| crystal | space group | functional | mean distance between the iron site and the 3 closest atoms [angstrom] |
|---|---|---|---|
| monoclinic Fe2OTe | No. 11 | GGA-PBE | 2.157 |